DFT results

Calculations on Pb on Ga's site in β-Ga2O3 [C2/m] (charge 0, spin 1/2, on the Ga site with 6 O at a mean 2.00 Å, about Cs symmetry, nucleus: Ga with 6 O at 1.92 to 2.10 Å, 5.49 Å from the atom with the most spin, mean of 2 alike) with DD-PBE0 on HSE06 geometries (remark: this charge is never the stable one; the isotropic part lacks core polarization) yield a Fermi contact term for ⁶⁹Ga of 13.4 MHz and an axial hyperfine coupling constant b of ⁶⁹Ga (with A∥ = a + 2b) of 0.18 MHz. Calculations on Si–Si bond rupture in aqueous medium with HF$_{2}$⁻ as the etching species (silicon represented by the cluster SiH(SiH$_{3}$)$_{2}$–SiH$_{3}$) (1 further explicit water, etchant at 1 mol/L, associative path) with ωB97M-V/C-PCM//B3LYP-D4 (remark: this method missed its lab check; with so few waters the separated reactants lie too high, so the etchant seems too reactive) yield a reactant-complex free energy at 25 °C, referenced to the free reactants of 37.2 kJ/mol, a G$_{rel}$ of the 1st TS (forming Si–F bond, 25 °C, zero at separated reactants) of 66.9 kJ/mol, a free-energy difference at 25 °C (first intermediate, an adduct, minus separated reactants) of 62.1 kJ/mol, a Gibbs free energy change at 25 °C from the separated reactants to the second intermediate, with the bond broken and a new group bonded to the central atom of 102.6 kJ/mol and a G$_{rel}$ of the product complex (25 °C, reference: infinitely separated reactants) of -51.5 kJ/mol. Calculations on a C atom (bonded to H and 2 C; one of 3 alike) of intact adsorbed pyridine on fluorinated m-HfO$_{2}$(001) with 7.6 bridging F/nm² (coverage 0.95 per nm²) with r²SCAN+rVV10 (remark: one of several forms of this termination; the surface is metastable, as it has a lower form) yield a bond distance R(C–H) of 1.08 Å, a shortest C–C bond length of 1.38 Å, a max. C-C bond distance of 1.39 Å and a height above the topmost non-hydrogen atom of the adsorbate-free surface of 2.9 Å. With r²SCAN+rVV10, we obtain for the band of the bend of OH bonded to two Ir (mixed with the bend of CH bonded to two C and Ru; the higher in wavenumber of 2 such; one mode per cell) at the reacting site after the step RuCp2 → C10H9Ru* + H* (RuCp2 dissociates at a C-H bond of a ring) on Ir(111) + 1/4 ML O (fcc hollows, 2×2) (1.0 nm² cell) (remark: not checked against measurements; the product may have lower forms) an absolute IR intensity A per cell (E-field perpendicular to the surface) of 3.5 km/mol. Calculations on the gas-phase ligand exchange SiH2I2 + SiH2I2 → SiHI3 + SiH3I with transition-state theory with Eckart tunneling on PW6B95-D3(BJ)//ωB97X-D3(BJ) (remark: not checked against measurements) yield a log₁₀ of the rate coefficient in cm³ molecule⁻¹ s⁻¹ at 100 °C in the high-pressure limit of -36.3, a log₁₀ of the rate coefficient in cm³ molecule⁻¹ s⁻¹ at 200 °C in the high-pressure limit of -31.8, a log₁₀ of the rate coefficient in cm³ molecule⁻¹ s⁻¹ at 300 °C in the high-pressure limit of -28.9 and a log₁₀ of the rate coefficient in cm³ molecule⁻¹ s⁻¹ at 400 °C in the high-pressure limit of -26.8. Calculations on EtOH adsorbed on hydroxylated tetragonal SrTiO3(001), SrO-ended, with 3.3 OH that bridge two Sr and 3.3 lattice OH per nm² (coverage 0.83 per nm², intact) with r²SCAN+rVV10 (remark: the real surface's reconstruction is left out; the surface is metastable, as it has a lower form; at best metastable, as a reacted form is lower in r2SCAN+rVV10) yield a minimum O-Sr distance between adsorbate O and surface Sr of 2.65 Å, a shortest O-H···O hydrogen bond length, from the adsorbate's H to the acceptor of 1.69 Å and a maximum adsorption-induced O–H bond length change of 0.044 Å. With r²SCAN, we obtain for B trapped at a vacancy of N in MoN [Pnma] (remark: not checked against measurements) a common logarithm of the vacancy content per matrix atom that puts half of the B in B–vacancy complexes at 100 °C of -58.6, a common logarithm of the vacancy content per matrix atom that puts half of the B in B–vacancy complexes at 400 °C of -32.4 and a common logarithm of the vacancy content per matrix atom that puts half of the B in B–vacancy complexes at 800 °C of -20.3. With PBEsol on HSE06 geometries, we obtain for a substitutional gold impurity complexed with an iron interstitial defect (Au$_{Si}$–Fe$_{i}$) in Si (charge +1, spin 1, about Cs symmetry, nucleus: Au with 4 Si at 2.33 to 2.49 Å and 1 Fe at 2.59 Å, part of the defect, 2.59 Å from the atom with the most spin) (remark: another electronic state than HSE06's; may be spin-contaminated) a Voronoi spin population of the atom of -0.061 electrons. Calculations on the metal with the most spin at an O vacancy (charge +1) in amorphous In-Ga oxide (In:Ga = 1:1) with LAK on r²SCAN geometries (remark: not checked against measurements; a learned potential made the glass; the isotropic part lacks core polarization; such forms are almost never the stable ones; some sites may ionize in a larger cell; some sites aren't minima in HSE06) yield an average ⁶⁹Ga A$_{iso}$ over 15 sites where that is Ga of 1774 MHz, a minimum ⁶⁹Ga A$_{iso}$ over 15 sites where that is Ga of 723 MHz, a most positive signed A$_{iso}$ of ⁶⁹Ga among 15 sites where that is Ga of 3628 MHz, an A$_{iso}$ of ⁶⁹Ga, 1σ scatter over 15 sites where that is Ga of 804 MHz and an isotropic ⁶⁹Ga hyperfine coupling (mean over the 12 sites where it's bonded to 3 O) of 1868 MHz. With r²SCAN+rVV10, we obtain for the reaction O-Ni(C5H5)* + H2O → O-Ni(OH)* + CpH (co-reactant's ligand exchange; following O-H* + NiCp2 → O-Ni(C5H5)* + CpH; the grafted Ni is bonded to one O of the surface) on OH-terminated α-cristobalite SiO$_{2}$(101), 4.9 single SiOH/nm² (1.63 nm² cell) a Bader charge of the reacting Ni atom at the transition state of 1.23 e, a Bader charge of the reacting O atom at the transition state of -1.16 e and a Bader charge of the reacting H atom at the transition state of 0.41 e. Calculations on lithium incorporated on the aluminum sublattice complexed with a nitrogen vacancy defect (Li$_{Al}$–Vac$_{N}$) in AlN (charge -2, spin 1/2, about Cs symmetry, nucleus: Al with 4 N at 1.86 to 1.91 Å, 5.86 Å from the atom with the most spin, mean of 2 alike) with HSE06 (remark: the isotropic part lacks core polarization) yield a principal ²⁷Al hyperfine coupling of smallest magnitude of 13.3 MHz, an intermediate-magnitude principal value of the ²⁷Al hyperfine tensor of 13.6 MHz and an aluminum-27 A-tensor principal value with the largest magnitude of 17.4 MHz. With HSE06 (relaxed in HSE06) + transition-state theory with r²SCAN prefactors, we obtain for an interstitial O2 molecule in amorphous Ga-Zn oxide (Ga:Zn = 5:1) (mean over sites beside voids) (remark: a learned potential made the glass; not checked against measurements; it may sooner change its charge at most sites; a lower hop is often missed; one hop doesn't show how mobile it is) a lg of the lowest-barrier O$_{2}$ hop rate in s⁻¹ at 100 °C and charge 0 of -12.1, a lg of the lowest-barrier O$_{2}$ hop rate in s⁻¹ at 250 °C and charge 0 of -5.0 and a lg of the lowest-barrier O$_{2}$ hop rate in s⁻¹ at 400 °C and charge 0 of -1.2.